Simulation summary

tetragonal NiIrCaP2 (I-4m2) by optB88-vdW (remark: without LO-TO splitting) → highest Γ-point phonon frequency 352 cm⁻¹